| compound | symmetry | functional | result |
|---|---|---|---|
| GaMgS$_{4}$Sc | Pnma | DFT-r2SCAN | electrons per atom (filled shells, Sc 3d) 1.5; electrons per atom (filled shells, Ga 4s) 0.9; band centre from the valence band top (filled shells, Ga 4s) -7.70 eV; electrons per atom (filled shells, Ga 4p) 1.7; electrons per atom (filled shells, S 3p) 4.9; band centre from the valence band top (filled shells, S 3p) -2.05 eV |
| CO$_{3}$Sr | P2$_{1}$/m | DFT-r2SCAN | electrons per atom (filled shells, C 2p) 1.4; band centre from the valence band top (filled shells, C 2p) -6.00 eV; electrons per atom (filled shells, O 2p) 4.9; band centre from the valence band top (filled shells, O 2p) -3.13 eV |
| YPt4Ga | Cmcm | DFT-r2SCAN | electrons per atom (filled shells, Ga 4p) 2.2; band centre from the Fermi level (filled shells, Ga 4p) -4.46 eV |
| CuGd$_{3}$S$_{7}$Sn | P6$_{3}$ | DFT-r2SCAN | electrons per atom (filled shells, Gd 5d) 1.8; electrons per atom (filled shells, Gd 4f) 7.1; band centre from the valence band top (filled shells, Gd 4f) -4.81 eV; electrons per atom (filled shells, Cu 3d) 9.7; band centre from the valence band top (filled shells, Cu 3d) -1.71 eV; electrons per atom (filled shells, Sn 5s) 1.2 |
| Y2PdAu | P4/mmm | DFT-r2SCAN | electrons per atom (filled shells, Y 4d) 2.0; band centre from the Fermi level (filled shells, Y 4d) -2.46 eV; electrons per atom (filled shells, Pd 4d) 9.3; band centre from the Fermi level (filled shells, Pd 4d) -3.21 eV; electrons per atom (filled shells, Au 5d) 9.6; band centre from the Fermi level (filled shells, Au 5d) -5.21 eV |
| Sr2Mn2CuAs2O2 | I-4m2 | DFT-r2SCAN | electrons per atom (filled shells, As 4p) 4.5; band centre from the Fermi level (filled shells, As 4p) -2.98 eV; electrons per atom (filled shells, O 2p) 5.3; band centre from the Fermi level (filled shells, O 2p) -4.35 eV |
| C$_{17}$H$_{13}$F$_{5}$N$_{2}$O$_{2}$ | P-1 | r2SCAN+rVV10 | electrons per atom (filled shells, N 2p) 3.7; band centre from the valence band top (filled shells, N 2p) -5.65 eV; electrons per atom (filled shells, F 2p) 5.2; band centre from the valence band top (filled shells, F 2p) -6.58 eV |
| Li$_{3}$S$_{3}$Sb | Pna2$_{1}$ | DFT-r2SCAN | electrons per atom (filled shells, Sb 5s) 1.7; band centre from the valence band top (filled shells, Sb 5s) -7.93 eV; electrons per atom (filled shells, Sb 5p) 2.5; electrons per atom (filled shells, S 3p) 5.0; band centre from the valence band top (filled shells, S 3p) -1.80 eV |
| C$_{19}$H$_{18}$N$_{2}$ | P-1 | r2SCAN+rVV10 | electrons per atom (filled shells, C 2p) 2.8; band centre from the valence band top (filled shells, C 2p) -4.77 eV; electrons per atom (filled shells, H 1s) 0.7; band centre from the valence band top (filled shells, H 1s) -5.33 eV; electrons per atom (filled shells, N 2p) 3.5; band centre from the valence band top (filled shells, N 2p) -3.51 eV |
| Cu2MnTi3(PO4)6 | P1 | r2SCAN+U | electrons per atom (filled shells, P 3p) 1.0; band centre from the Fermi level (filled shells, P 3p) -7.05 eV; electrons per atom (filled shells, O 2p) 5.0; band centre from the Fermi level (filled shells, O 2p) -4.80 eV |
| F$_{6}$NiTi | Fm-3m | r2SCAN+U | electrons per atom (filled shells, Ni 3d) 8.1; band centre from the valence band top (filled shells, Ni 3d) -1.38 eV; electrons per atom (filled shells, Ti 3d) 1.7; band centre from the valence band top (filled shells, Ti 3d) -3.87 eV; electrons per atom (filled shells, F 2p) 5.6; band centre from the valence band top (filled shells, F 2p) -2.78 eV |
| LaIrGa | P-62m | DFT-r2SCAN | electrons per atom (filled shells, Ga 4s) 1.2; band centre from the Fermi level (filled shells, Ga 4s) -6.38 eV; electrons per atom (filled shells, Ga 4p) 2.0; band centre from the Fermi level (filled shells, Ga 4p) -2.96 eV |
| NbNi$_{3}$O$_{16}$P$_{4}$ | Pm | r2SCAN+U | electrons per atom (filled shells, Ni 3d) 8.1; band centre from the Fermi level (filled shells, Ni 3d) -3.02 eV; electrons per atom (filled shells, Nb 4d) 2.5; band centre from the Fermi level (filled shells, Nb 4d) -5.81 eV; electrons per atom (filled shells, P 3p) 1.0; band centre from the Fermi level (filled shells, P 3p) -5.83 eV |
| Cs3F6KRb2 | No. 12 | DFT-r2SCAN | electrons per atom (filled shells, Cs 5p) 5.9; band centre from the valence band top (filled shells, Cs 5p) -5.33 eV; electrons per atom (filled shells, Rb 4p) 6.0; band centre from the valence band top (filled shells, Rb 4p) -7.49 eV; electrons per atom (filled shells, K 3p) 6.0; band centre from the valence band top (filled shells, K 3p) -10.10 eV |
| Ba$_{4}$O$_{12}$Pa$_{3}$V | Im-3m | DFT-r2SCAN | electrons per atom (filled shells, Ba 5p) 5.9; band centre from the Fermi level (filled shells, Ba 5p) -15.22 eV; electrons per atom (filled shells, Pa 6d) 1.6; band centre from the Fermi level (filled shells, Pa 6d) -6.63 eV; electrons per atom (filled shells, Pa 5f) 1.8; band centre from the Fermi level (filled shells, Pa 5f) -4.25 eV |
| Pt$_{2}$ScSn | Fm-3m | DFT-r2SCAN | electrons per atom (filled shells, Sc 3d) 1.8; band centre from the Fermi level (filled shells, Sc 3d) -3.12 eV; electrons per atom (filled shells, Pt 5d) 9.1; band centre from the Fermi level (filled shells, Pt 5d) -3.63 eV; electrons per atom (filled shells, Sn 5s) 1.4; band centre from the Fermi level (filled shells, Sn 5s) -8.55 eV |
| Ag$_{2}$Cs$_{3}$F$_{9}$La | P-3m1 | DFT-r2SCAN | electrons per atom (filled shells, La 4f) 0.2; band centre from the Fermi level (filled shells, La 4f) -3.84 eV; electrons per atom (filled shells, F 2p) 5.7; band centre from the Fermi level (filled shells, F 2p) -3.88 eV |
| IrLa$_{4}$PtSe$_{2}$ | P2/m | r2SCAN+rVV10 | electrons per atom (filled shells, Pt 5d) 8.9; band centre from the Fermi level (filled shells, Pt 5d) -3.69 eV; electrons per atom (filled shells, Se 4p) 4.6; band centre from the Fermi level (filled shells, Se 4p) -3.61 eV |
| Ba2Ca2Sb2S | I4/mmm | r2SCAN+rVV10 | electrons per atom (filled shells, S 3p) 5.4; band centre from the valence band top (filled shells, S 3p) -3.62 eV |
| MgZrCuAg | F-43m | DFT-r2SCAN | electrons per atom (filled shells, Zr 4d) 3.5; band centre from the Fermi level (filled shells, Zr 4d) -1.81 eV; electrons per atom (filled shells, Cu 3d) 9.7; band centre from the Fermi level (filled shells, Cu 3d) -3.02 eV; electrons per atom (filled shells, Ag 4d) 9.7; band centre from the Fermi level (filled shells, Ag 4d) -5.53 eV |
| AuMg$_{4}$Pd$_{2}$Rh | R-3m | DFT-r2SCAN | electrons per atom (filled shells, Rh 4d) 9.0; band centre from the Fermi level (filled shells, Rh 4d) -2.02 eV; electrons per atom (filled shells, Pd 4d) 9.6; band centre from the Fermi level (filled shells, Pd 4d) -3.23 eV; electrons per atom (filled shells, Au 5d) 9.8; band centre from the Fermi level (filled shells, Au 5d) -5.42 eV |
| Al$_{3}$Ru$_{4}$Zr | P4/mmm | DFT-r2SCAN | electrons per atom (filled shells, Zr 4d) 2.9; band centre from the Fermi level (filled shells, Zr 4d) -2.67 eV; electrons per atom (filled shells, Ru 4d) 7.5; band centre from the Fermi level (filled shells, Ru 4d) -2.05 eV; electrons per atom (filled shells, Al 3p) 2.0; band centre from the Fermi level (filled shells, Al 3p) -3.29 eV |
| Bi$_{2}$Ir | Pnnm | r2SCAN+rVV10 | electrons per atom (filled shells, Ir 5d) 8.2; band centre from the Fermi level (filled shells, Ir 5d) -2.48 eV; electrons per atom (filled shells, Bi 6s) 1.8; band centre from the Fermi level (filled shells, Bi 6s) -11.01 eV; electrons per atom (filled shells, Bi 6p) 3.1; band centre from the Fermi level (filled shells, Bi 6p) -3.05 eV |
| AlS$_{3}$Y | Ama2 | r2SCAN+rVV10 | electrons per atom (filled shells, Y 4d) 1.7; electrons per atom (filled shells, Al 3p) 1.6; electrons per atom (filled shells, S 3p) 4.8; band centre from the valence band top (filled shells, S 3p) -1.79 eV |